DFT results

Task: estimate the PET-OMat-S (machine-learned potential) result for ZrSc$_{2}$N$_{3}$ in P$\bar{3}$m1.
Answer: ΔE$_{f}$ -1.96 eV/atom

Task: estimate the GGA-PBEsol result for ordered Mg$_{0.75}$Zn$_{0.25}$O in P3m1 ((0001) in-plane biaxial strain of -0.75%) (remark: without LO-TO splitting).
Answer: maximum zone-center phonon frequency (no LO-TO splitting) 647 1/cm

Q: What does r²SCAN give for CeSnO4 in P4/mmm (1 + 1 superlattice)?
A: The ΔE$_{f}$ is -2.53 eV/atom.

Q: What does r²SCAN give for Zn$_{3}$Hg$_{2}$Mg$_{2}$Te$_{7}$ in R3m?
A: The atomic volume is 32.0 Å³ per atom.

Task: estimate the r²SCAN+D4 result for Ag in Fm-3m (+1.5% biaxial strain in the (110) plane).
Answer: density of states within about 0.2 eV of the Fermi energy 0.258 states/eV per atom, average Fermi velocity 14.70 10⁵ m/s, Drude plasma energy ħω_p averaged over directions 9.318 eV, mean ρ$_{0}$ × λ over crystal directions 8.534 10⁻¹⁶ Ω m², E$_{strained}$ − E$_{unstrained}$ 3.527 meV/atom and average in-plane stress (σ$_{xx}$ + σ$_{yy}$)/2 (tensile > 0) 2.408 GPa
In the lab, unstrained Ag (Fm-3m) shows a plasma energy of 9 eV (approximate, Drude plasma energy).

Q: What does r²SCAN give for Pb4CGe3 in P-4m2 (-3% biaxial strain in the (001) plane)?
A: The atomic volume is 27.6 Å³ per atom.

Task: estimate the HSE result for Ir$_{2}$Ti$_{2}$Ba in I4/mmm.
Answer: computed band gap E$_{g}$ 0.00 eV

Task: estimate the DFT-LDA result for TiHfP in P$\bar{6}$2m.
Answer: density of states within about 0.2 eV of the Fermi energy 0.884 states/eV per atom